Computed values

PBE0-D4//rev-vdW-DF2 gives solid Cr(C10H14O)(CO)3 (C10H14O has SMILES CCOCCc1ccccc1) (molecular crystal, space group P21/c, 4 formula units per primitive cell) (remark: the same calculation in rev-vdW-DF2 missed its lab check on differences between like compounds) a magnitude of the static lattice energy (vibrations neglected) of 114.2 kJ mol⁻¹, a sublimation enthalpy ΔH<sub>sub</sub> at 298 K of 108.5 kJ mol⁻¹ and a van der Waals (D4) contribution to the static-lattice sublimation energy of 106.2 kJ mol⁻¹.